{"formula": "LaNbO4", "sg": "I41/a", "case": "(001) surface, 11.5 Å film", "xc": "PBE0@PBE", "electron affinity [eV]": 1.8}
{"formula": "AgCrS2", "sg": "R3m", "case": "(11-20) surface, 7.1 Å film", "xc": "PBE", "electron affinity [eV]": 4.9}
{"formula": "orthorhombic AlAs2In2N (100) surface", "sg": "Imm2, no. 44", "case": "7.7 Å thick film", "xc": "r2SCAN", "electron affinity [eV]": 4.6}
{"formula": "m-HfO2 (001) surface", "case": "5.3 Å thick film", "measured": "HfO2 (phase not stated): electron affinity = 2.7 eV", "xc": "HSE06", "remark": "doubtful: a label or description may not fit the structure that was computed", "electron affinity [eV]": 2.3}
{"formula": "rhombohedral S2W", "case": "2D form, 4-layer-thick film", "xc": "HSE06@PBE", "remark": "doubtful", "electron affinity [eV]": 3.6}
{"formula": "w-BN (10-10) surface", "case": "6.6 Å thick film", "measured": "BN (cubic, F-43m): electron affinity = -0.3 eV", "xc": "PBEsol", "electron affinity [eV]": 1.4}
{"formula": "clausthalite (PbSe)", "case": "(001)-oriented surface, 18.3 Å thick film", "measured": "PbSe (Fm-3m): electron affinity = 4.2 eV", "xc": "LDA", "electron affinity [eV]": 4.0}
{"formula": "Y2O3", "sg": "Pbcn", "case": "(010) surface, 8.7 Å film", "measured": "Y2O3 (Ia-3): electron affinity = 1.84 eV", "xc": "rSCAN", "electron affinity [eV]": 2.5}